Computed values

Hg3TeSe2 (Cmc21) | PET-OMAD-S (machine-learned potential) | bulk modulus 45 GPa
PbTe, (11-20)-cut slab, thickness ≈ 11 Å, Ge substituted for the outermost Pb | DFT (r2SCAN) | ionisation energy 4.76 eV